transition-state theory on rev-vdW-DF2//r2SCAN+rVV10 predicts that the reaction Hf(MeCp)2Me(OMe) → C14H19HfO* + H* (by C-H scission, with the H going to the surface's N; Hf(MeCp)2Me(OMe) = methoxo(methyl)bis(methylcyclopentadienyl)hafnium) on clean TiN (100) facet (1.16 nm² cell, gas at 10 Pa) (remark: this method missed its lab check on sticking probabilities; the product can fall back, so it assumes a further step that takes 1 s; with estimated vibrations) has a base-10 logarithm of the per-site net rate in s⁻¹ at 150 °C, assuming no competing reactions of -16.0, a base-10 logarithm of the per-site net rate in s⁻¹ at 250 °C, assuming no competing reactions of -16.2, a base-10 logarithm of the per-site net rate in s⁻¹ at 350 °C, assuming no competing reactions of -16.3 and a base-10 logarithm of the per-site net rate in s⁻¹ at 450 °C, assuming no competing reactions of -16.4.
PBEsol on HSE06 geometries predicts that a Si monovacancy in zinc-blende Si₀.₅Ge₀.₅ (space group F4̄3m) (an ordered alloy, charge -1, spin 3/2, about Td symmetry, nucleus: Si with 4 Ge at 2.40 to 2.41 Å, 6.17 Å from the atom with the most spin, mean of 12 alike) has a ∫(ρ↑ − ρ↓) dV over the atom's Voronoi cell of 0.018 electrons.
optB88-vdW//rev-vdW-DF2 predicts that cleavage of oxygen from surface-bound CH₃O, with CH₃ and O both staying adsorbed, on NbSi₂(101̄2) terminated by silicon (remark: the same calculation in rev-vdW-DF2 missed its lab check; a structure isn't fully relaxed; the surface itself rearranges) has an E_TS − E_IS, with the adsorbed reactant as initial state of 1.27 eV.
optB88-vdW//rev-vdW-DF2 gives the reaction Ni(tmeda)Cl2* → Ni(tmeda)Cl* + Cl* on Ni/Si-terminated NiSi(111) (tmeda: tetramethylethylenediamine) (remark: the same calculation in rev-vdW-DF2 missed its lab check; it probably has a faster way to split; further bonds break past the saddle) an E_TS − E_IS, with the adsorbed reactant as initial state of 0.11 eV and a TS energy vs. gas-phase reactant of -2.24 eV.
rev-vdW-DF2 on r2SCAN+rVV10 geometries gives the reaction Si-N + NH3 → Si-NH2 + H-N of one molecule with one Si-N bond in amorphous SiOCN network in which 11% of the atoms are hydrogen (simulation cell Si₄₀O₄₀N₁₈C₁₀H₁₄) (at one 1.73 Å bond picked as typical, with the attacked Si bonded to 2 O, 1 N and 1 C, and the leaving N to 3 Si at angles of 116° and 118° to the bond) (remark: the same calculation in r2SCAN+rVV10 missed its lab check on reaction energies; the glass is a bond-switching model; the attacked bond doesn't fully break) a Δ_rE relative to the infinitely separated molecule and glass, negative if exoergic of 1.73 eV.
scalar-relativistic ωB97M-V gives a neutral Cl atom interacting with a neutral Hg atom in vacuum (lowest electronic state found, relative to the separate atoms) (remark: not checked against measurements) an interatomic potential at 0.7 Å of 644.7 eV, an interatomic potential at 0.8 Å of 387.8 eV, an interatomic potential at 0.9 Å of 237.8 eV, an interatomic potential at 1 Å of 149.8 eV, an interatomic potential at 1.1 Å of 96.66 eV and an interatomic potential at 1.2 Å of 63.20 eV.
r2SCAN+rVV10 gives a Ru atom (in C14H17Ru; bonded to 10 C) of the adsorbed product of the step Ru(EtCp)2 → C14H17Ru* + H* (Ru(EtCp)2 dissociates at a C-H bond of an ethyl's CH3) on Ru(0001), with a quarter layer of O in hcp hollows (2×2) (coverage 0.99 per nm²) (remark: the product may have lower forms) a min. Ru-C bond distance of 2.16 Å, a longest Ru–C bond length of 2.22 Å and a z − z(top heavy atom of the adsorbate-free surface) of 3.4 Å.
r2SCAN with HSE06 band edges predicts that a Rh-on-Zn substitution in ZnO (remark: such peaks were too low in GaN) has a vertical emission energy for radiative hole capture by the 0 state of 0.73 eV.
HSE06 on r2SCAN geometries predicts that an In atom (neighbours O at 2.11, 2.11, 2.11 and 2.17 Å; nearest metal Zn at 3.07 Å; 2.05 Å from the defect) with the most spin in its sphere at an O vacancy (charge +1; the missing O was bonded to 1 In, 1 Ga and 2 Zn; nearest metals Zn at 1.8 Å, In at 2.0 Å, Zn at 2.3 Å, Ga at 2.5 Å and Zn at 3.2 Å) in amorphous mixed oxide of indium, gallium and zinc in the atomic proportions 1:1:2 (remark: a learned potential made the glass; it may ionize in a larger cell; this form is never the stable one in HSE06) has a s-like net spin within the atom's PAW radius of 0.092 electrons, an atomic p spin population (PAW sphere) of 0.041 electrons and a n_d↑ − n_d↓ in the atom's PAW sphere of 0.012 electrons.
r2SCAN+rVV10 gives a rutile cell of 16 TiO₂ formula units with 1 Ti replaced with Ba and 1 O atom removed (lowest arrangement found, stress-free, space group P1) (remark: not checked against measurements; the rutile cell is partly reconstructed; the rutile cell can't hold a distortion that may lower it) a fraction of O character at the top of the valence band of 0.97, a fractional contribution of titanium to the conduction band edge of 0.93 and a fractional contribution of oxygen to the conduction band edge of 0.07.
DFT-PBEsol gives Mg-substituted polar orthorhombic Hf₀.₅Zr₀.₅O₂ with Mg on 6.25% of cation sites and 3.12% of the O sites vacant to compensate it (stress-free, one quasi-random Hf15Zr15Mg2O62 cell) a mean static dielectric constant at fixed strain of 24.3, a clamped static relative permittivity along a (long axis) of 20.8, a static relative permittivity ε_r along the b axis at constant strain of 25.4 and a static dielectric constant along the polar c axis at fixed strain of 26.6.
harmonic transition-state theory on RPBE//rev-vdW-DF2 gives CH₃CNCH₃* -> CH₃NCCH₂* + H* on RhSi(011) with the MnP structure, Si-terminated, in the b < a < c setting a base-10 logarithm of the forward reaction rate constant in s⁻¹ at 200 °C of 0.1, a base-10 logarithm of the forward reaction rate constant in s⁻¹ at 300 °C of 2.2, a base-10 logarithm of the forward reaction rate constant in s⁻¹ at 400 °C of 3.8 and a log10 of the reverse reaction rate per site in s⁻¹ at unit coverages and 300 °C of 5.8.
r2SCAN+rVV10 predicts that W(CO)₆ on partially silylated alpha-cristobalite SiO₂(101) with 2.4 OSiMe3 and 2.4 OH per nm² (coverage 0.61 per nm², intact) (remark: one of several forms of this termination) has a net Bader charge of the adsorbate of -0.03 e and an adsorption-induced vacuum level shift of 0.08 eV.
ωB97X-D3(BJ) gives the gas-phase ligand exchange TiCl4 + SiH2Cl2 → TiHCl3 + SiHCl3 a transition-state entropy at 298 K and 1 bar (relative to the separated reactants, singlet path) of -160.4 J/(mol K) and a zero-point contribution to the transition-state enthalpy (relative to the separated reactants, singlet path) of 4.5 kJ/mol.
RPBE//r2SCAN+rVV10 predicts that the reaction Hf(NMe2)4 → Hf(NMe2)3* + NMe2* (Hf(NMe2)4 = tetrakis(dimethylamido)hafnium) on bare Pt(111) (1.07 nm² cell) (remark: r2SCAN+rVV10 missed its lab check on barriers; a higher saddle may lie on the way; crowded by its periodic images; its electronic state is in doubt) has an activation energy E_a referenced to the adsorbed state of 1.10 eV and a TS energy relative to separated reactants of 0.91 eV.
HSE06 on r2SCAN+rVV10 geometries predicts that an unsupported 2-cation-layer ZrO₂ (100) slab cleaved from the cubic Fm-3m phase (bare, held to its symmetry) (remark: not checked against measurements) has a relative energy of the parent bulk polymorph, referenced to bulk monoclinic P21/c of 169.9 meV per cation.